formula	space group	system	functional	remark	bulk elastic modulus [GPa]
VRuGa	P63/mmc	-	PET-OMat-S (machine-learned potential)	-	198
NpBi	Fm-3m	-	optB88-vdW	doubtful: the cell is unstable against strain in DFT	55
Sn₃Sc₂Se₆	P-31m, #162	-	MACE-MPA-0 (machine-learned potential)	-	42
HfZr₂S₂Se₄	P3m1, #156	-	r2SCAN+D3(BJ)	-	36
GaBP₂	P-4m2, #115	fixed GaBAs₂ cell	r2SCAN	-	62
Ti₂Al₃Co₃	R-3m, #166	-	EAM (force field)	-	125
Hf6Sb2As	P-62m	-	PET-OMat-S (machine-learned potential)	-	123
Hf₂TiS₆	P-31m, #162	-	optPBE-vdW	-	35
Pb₂AlNbO₆	Fm-3m, #225	fixed Ba₂AlNbO₆ cell	PBEsol	-	152
ReNiSn	F-43m, #216	-	r2SCAN	-	162
LiMnAu2	Fm-3m	-	PBEsol	doubtful	105
Sr2SnSb2	Cmc21	-	MACE-MPA-0 (machine-learned potential)	-	30